Calculated properties

According to r²SCAN, YbNiAl (P-62m) has a density of 8.18 g/cm³, an energy above competing phases of 33 meV/atom, a cohesive energy of 3.90 eV/atom and a states at Fermi level of 1.10 per eV per atom.
At the r²SCAN level, Y2H2O (P-3m1) shows a density of 5.29 g/cm³, an energy above competing phases of 45 meV/atom, a cohesive energy of 4.88 eV/atom and a states at Fermi level of 0.15 per eV per atom.
According to r²SCAN, Mg2ZnP2 (P2/m) has a density of 3.19 g/cm³ and a cohesive energy of 2.97 eV/atom.
At the r²SCAN level, Lu2Pd2Pb (P4/mbm) shows a density of 12.02 g/cm³, an energy above competing phases of -39 meV/atom, a cohesive energy of 4.80 eV/atom and a states at Fermi level of 0.52 per eV per atom.
At the r²SCAN level, SrPd2Ga (P63/mmc) shows a density of 7.03 g/cm³, a cohesive energy of 3.94 eV/atom and a states at Fermi level of 0.445 per eV per atom.
According to r2SCAN+rVV10, Li2SnSiS4 (Cm) has a density of 2.92 g/cm³, an energy above competing phases of 14 meV/atom and a cohesive energy of 4.00 eV/atom.
According to r²SCAN, TlInSiTe4 (I-4) has a density of 5.58 g/cm³, an energy above competing phases of 26 meV/atom and a cohesive energy of 2.90 eV/atom.
According to r²SCAN, ordered Na1.5Li2.5SiO4 (Cc) has a density of 2.50 g/cm³, an energy above competing phases of 22 meV/atom and a cohesive energy of 4.85 eV/atom.
At the r²SCAN level, BaPtN (P42/mmc) shows a density of 9.13 g/cm³, an energy above competing phases of -5 meV/atom, a cohesive energy of 4.94 eV/atom and a states at Fermi level of 0.28 per eV per atom.
At the r2SCAN+rVV10 level, Na3NiGaSi (P-3m1) shows a density of 2.38 g/cm³, an energy above competing phases of 55 meV/atom, a cohesive energy of 2.86 eV/atom and a states at Fermi level of 0.35 per eV per atom.
At the GGA-PBEsol level, Sc2Cr3Si4 (Pnma) shows a density of 4.83 g/cm³ and a states at Fermi level of 0.40 per eV per atom.
According to r²SCAN, Na2SrCdBi2 (Pmc21) has a density of 5.88 g/cm³, an energy above competing phases of -32 meV/atom, a cohesive energy of 2.26 eV/atom and a states at Fermi level of 0.00 per eV per atom.
At the r²SCAN level, BaPt2Sb2 (C2/m) shows a density of 10.51 g/cm³, an energy above competing phases of -35 meV/atom, a cohesive energy of 4.60 eV/atom and a states at Fermi level of 0.50 per eV per atom.
According to r²SCAN, orthorhombic SrSnO3 (Pnma) has a density of 6.37 g/cm³, an energy above competing phases of -39 meV/atom and a cohesive energy of 5.20 eV/atom. Measurements on it find a density of 6.56 g/cm³ (orthorhombic, powder, X-ray density).
According to r²SCAN, Rb2AlBiH2 (Imm2) has a density of 4.15 g/cm³, an energy above competing phases of -38 meV/atom and a cohesive energy of 2.42 eV/atom.
At the r2SCAN+rVV10 level, BiSBr (Pmmn) (spin-unpolarized) shows a density of 5.86 g/cm³ and a cohesive energy of 2.96 eV/atom. In the lab, BiSBr (Pnma) shows a density of 6.83 g/cm³ (298 K, X-ray).
At the r²SCAN level, PaTaC2 (R-3m) shows a density of 13.53 g/cm³, an energy above competing phases of 42 meV/atom, a cohesive energy of 8.07 eV/atom and a states at Fermi level of 0.41 per eV per atom.
At the vdW-DF-cx level, YScS2I2 (Pmm2) shows a density of 4.01 g/cm³ and an energy above competing phases of 28 meV/atom.
According to r²SCAN, MgMo2Si4 (I4/mmm) has a density of 5.40 g/cm³, a cohesive energy of 4.75 eV/atom and a states at Fermi level of 0.164 per eV per atom.
At the r2SCAN+rVV10 level, KZnInCl4 (Pnma) shows a density of 3.06 g/cm³, an energy above competing phases of 1 meV/atom and a cohesive energy of 3.08 eV/atom.
According to r²SCAN, YCuZnSb2 (P3m1) has a density of 6.47 g/cm³, a cohesive energy of 3.44 eV/atom and a states at Fermi level of 0.07 per eV per atom.
According to r2SCAN+rVV10, YAlBr6 (R3) has a density of 4.06 g/cm³, an energy above competing phases of 21 meV/atom and a cohesive energy of 3.79 eV/atom.
At the r²SCAN level, NaPtAs (P213) shows a density of 7.25 g/cm³, an energy above competing phases of 59 meV/atom, a cohesive energy of 3.76 eV/atom and a states at Fermi level of 0.189 per eV per atom.
At the r²SCAN level, Li2ZnSiTe4 (I-42m) shows a density of 4.43 g/cm³, an energy above competing phases of 22 meV/atom and a cohesive energy of 2.91 eV/atom.